First-principles data

1. Ag2ZrCl6 in R-3, no. 148: rev-vdW-DF2 elastic stiffness constant C33 33.81 GPa, elastic stiffness constant C44 7.18 GPa, isotropic Poisson ratio (VRH) 0.363, longitudinal wave speed c_L in a polycrystal 2.841 km/s, v_t (polycrystal) 1.319 km/s, Debye temperature from elastic constants 152.9 K
2. LuOH in R-3m, no. 166: DFT-PBEsol elastic stiffness constant C33 191.4 GPa, elastic stiffness constant C44 66.79 GPa, isotropic Poisson ratio (VRH) 0.286, longitudinal wave speed c_L in a polycrystal 4.778 km/s, v_t (polycrystal) 2.616 km/s, Debye temperature from elastic constants 384.3 K